HSE03 gives a phosphorus-for-sulfur substitution (site 1 of 2) in Cd7S4Se3 (R3, rhombohedral) (1 in 8) (remark: doubtful) a total spin moment per cell of 0.994 μB and a maximum spin magnetic moment on a single atom of 0.160 μB.
rVV10 gives V substituting for Ti in TiGeSe6 (P-1) (1 in 4) a total spin moment per cell of 1 μB and a maximum spin magnetic moment on a single atom of 1.026 μB.